hybrid DFT (HSE06) run on WMo3C4 (space group P-6m2) finished: average DOS within approximately ±0.2 eV of the Fermi level = 0.154 states/eV per atom